First-principles data

the third transition state in the aqueous cleavage of the Ti-O bond of Ti(OH)3-OTi(OH)3 (a cluster model of TiO2) by HF2⁻, 4 further explicit waters, etchant at 1 mol/L, a path on which the metal first binds the new group; at this point: Ti-O breaks by B3LYP-D4/C-PCM -> Ti–O(leaving group) distance 2.957 Å, magnitude of the unstable-mode frequency 30 1/cm